| formula | space group | functional | ΔE$_f$ [eV atom⁻¹] |
|---|---|---|---|
| GaAl$_3$AsP$_2$Sb | No. 8 | PET-OMat-S (machine-learned potential) | -0.38 |